Calculated properties

| formula | space group | method | magnetic moment [μB per atom] |
|---|---|---|---|
| Cu3MgO4 | P-1 | r2SCAN meta-GGA | 0.00 |